Computed values

According to ωB97M-V//r²SCAN+rVV10, HNMe2 adsorbed on hydroxylated α-Al2O3(0001), with 5.1 terminal OH and 5.1 bridging OH per nm² (coverage 0.73 per nm², reacted: C2H8N (with H from the surface, unbound)) (remark: not checked against measurements; other products may be lower) has a reactive adsorption energy from the gas (negative if exothermic) of -1.89 eV.

According to r2SCAN, an O atom (bonded to 2 In and 1 Ga; 2.78 Å from the defect) at an O vacancy with one H 2.7 Å away (charge -1; as H on metal; the missing O was bonded to 1 In and 2 Ga; the metals nearest to the vacant site are Ga at 0.8 Å, In at 2.3 Å, Ga at 2.8 Å, Ga at 3.2 Å and Ga at 3.5 Å) in amorphous In-Ga oxide (In:Ga = 1:2) (remark: not checked against measurements; a learned potential made the glass; metals trap two of the electrons, and in HSE06 such forms are almost never as stable as charge +1; without the cell's charged background, about 0.2 eV higher per unit of positive charge; with the core hole its sign may differ) has an initial-state O 1s binding-energy shift (relative to its element's mean in the defect-free film) of -0.35 eV and an initial-state O 1s binding-energy shift (relative to the same atom without the defect) of 0.27 eV.

According to r²SCAN+rVV10 + harmonic transition-state theory on rescaled r²SCAN geometries and vibrations, interstitial oxygen (O_{i}) diffusion in ZrC (space group Fm-3m, cubic) (in its equilibrium configuration O kicks out a host C atom and occupies its site) (remark: not checked against measurements; most of the impurity would be trapped at vacancies, so a measured diffusivity would be lower; reaching this path from the most stable site may cost more) has a log10 of the diffusivity in m²/s (100 °C) of -38.6, a log10 of the diffusivity in m²/s (400 °C) of -24.8, a log10 of the diffusivity in m²/s (800 °C) of -18.4, an activation energy of diffusion (Arrhenius slope at 400 °C) of 2.29 eV and a log10 of the diffusion prefactor D0 in m²/s (400 °C) of -7.7.

At the HSE06+D3(BJ)//r²SCAN+rVV10 level, Mn_4 on the (101) surface of α-cristobalite SiO2 bearing 4.9 F atoms per nm² (unreacted with the surface) (remark: the same calculation in r2SCAN+rVV10 missed its lab check; rests on an intact structure that is metastable against reacting with the surface; the flat form isn't level) shows an energy of the heaped or upright form less the flat-lying form of 0.03 eV.

At the HSE06 level, a pair made of a silicon atom occupying a gallium lattice site and a lithium atom occupying a gallium lattice site (Si_{Ga}–Li_{Ga}) in wurtzite GaN (charge 0, spin 1/2, about Cs symmetry, nucleus: Si with 4 N at 1.73 to 1.79 Å, part of the defect, 5.13 Å from the atom with the most spin) shows a net spin on the atom (in its Voronoi cell) of 0.000 electrons.

At the r2SCAN level, Ce on Si's site in GeSi3 (space group P-4m2) (an ordered alloy, on the 2g site with 2 Si + 2 Ge neighbours at a mean 2.38 Å) (remark: may be far off, from a poor partition) shows a Bader charge of the Ce atom (defect charge +1) of 1.39 e and a Bader charge of the Ce atom (defect charge -1) of 1.45 e.

According to PBE0-D3(BJ)//ωB97X-D3(BJ), the reactant complex of the gas-phase abstraction Ni(dmap)2 + OH → Ni(CH3N(CH2)CH2CH(CH3)O)(dmap) + H2O (doublet; dmap: 1-dimethylamino-2-propoxide) (remark: not checked against measurements) has an enthalpy at 298 K relative to the separated reactants of -140.4 kJ/mol.

At the r²SCAN ΔSCF level, a pair made of a silicon atom occupying a zirconium lattice site and a chlorine atom occupying an oxygen lattice site (Si_{Zr}–Cl_{O}) in monoclinic ZrO2 (charge -1, on the O site with 3 Zr at 2.05 to 2.16 Å, atom: Si with 3 O at 1.68 to 1.78 Å, part of the defect) (remark: such values missed their lab check; the frozen core may make Si's shifts 10 to 20% too large) shows a core-level Si 2p binding-energy shift (relative to Si on Zr's site at charge 0) of -1.94 eV, an initial-state part of the Si 2p shift (relative to Si on Zr's site at charge 0) of -1.36 eV and a final-state (screening) part of the Si 2p shift (relative to Si on Zr's site at charge 0) of -0.58 eV.

At the PBEsol level, the band of the up-and-down vibration of H bonded to three Rh (mixed with the in-plane vibration of H bonded to three Rh; 3 modes per cell) at the reacting site before the step SiH3* → SiH2* + H* (earlier: SiH4 dissociates at its bond to H) on bare Rh(111) (1.0 nm² cell) (remark: such values missed their lab check in r2SCAN+rVV10; two H had left the Si atom beforehand, which the equation doesn't show) shows a harmonic wavenumber (intensity-weighted mean) of 1228 cm-1.

According to PBEsol on r²SCAN geometries, dissolved Pt in Ni3Si (space group Pm-3m, cubic) (chemical potentials bounded by the elemental phases or spontaneous vacancy formation, competing compounds not considered) (remark: not checked against measurements) has an equilibrium activation energy of diffusion as an interstitial, from its most stable site (Ni-rich) of 4.98 eV and an equilibrium activation energy of diffusion as an interstitial, from its most stable site (Si-rich) of 5.68 eV.

According to PW6B95-D3(BJ)//ωB97X-D3(BJ), the protonolysis reaction Sn(OH)Cl(g) + H2O(g) → Sn(OH)2(g) + HCl(g) has a reaction enthalpy at 298 K of 68.4 kJ/mol.

At the TASK level, a Ga dangling bond (backed by three N) with added SH near the interface of Al2SiO5 on GaN(0001) (0.8 Å from the Al2SiO5/Ga-face GaN(0001) interface (interface 1), on the GaN side) (remark: one site in one model; a metastable level in HSE06; a lower structure may be missing; the passivant also bonds to other atoms; a nearby site is lower; a lower state of another sort isn't counted; includes a wider rearrangement of the stack; its depth differs with its charge; the same calculation in HSE06 missed its lab check) shows a transition level above valence band of GaN (+2/+1) of 2.37 eV.